crystal & system & functional & remark & initial-state In 1s binding-energy shift (relative to its element's mean in the defect-free film) [eV] & initial-state In 1s binding-energy shift (relative to the same atom without the defect) [eV] \\
\hline
low-density amorphous InGaZnO₄ (4.75 g/cm³) & In atom (bonded to 5 O and 1 H; to 6 O without the defect; 2.30 Å from the defect) at an O vacancy holding one H (charge -1; as H on metal; the missing O was bonded to 1 In, 2 Ga and 1 Zn; nearest metals Ga at 1.9 Å, Ga at 2.2 Å, In at 2.3 Å, Ga at 2.9 Å and Zn at 3.0 Å) & r2SCAN & not checked against measurements; a learned potential made the glass; metals trap two of the electrons, and in HSE06 such forms are almost never as stable as charge +1; without the cell's charged background, about 0.2 eV higher per unit of positive charge; with the core hole its sign may differ & 0.05 & 0.32 \\